Within TASK, silver incorporated on the molybdenum sublattice in MoTiV2 (F-43m) (25% Ag) is found to have an electronic density of states near the Fermi level (within about 0.4 eV) of 1.229 states/eV per atom.

Within DFT-PBEsol, a neutral Sc-on-Al antisite in ScTiCu4Al2 (Fddd) (32-atom cell) is found to have an electronic density of states near the Fermi level (within about 0.4 eV) of 0.420 states/eV per atom.